Computed values

Within DFT-r2SCAN, RbOH [Cmc2₁, #36] is found to have a high-frequency dielectric constant ε_∞ (r2SCAN) of 2.51.

Mg₃Pt₃Ge₂Bi [I-4m2, #119] was studied in DFT-r2SCAN, where its width of the spectral range with hyperbolic behavior equals 0.00 eV, its chroma equals 43, its CIELAB lightness equals 83, its redness (a*) equals 1, its b* component in CIE L*a*b* color space equals 43 and its lowest plasma energy E_p over electric-field directions equals 4.37 eV.

Na₂BaO [P4/nmm, #129] was studied in DFT-PBEsol, where its mass density equals 2.93 g/cc and its D(E_F) equals 0.26 per eV per atom.

GaGeSe [R-3m, #166] was studied in HSE06 with spin-orbit coupling, where its calculated electronic band gap equals 0.98 eV.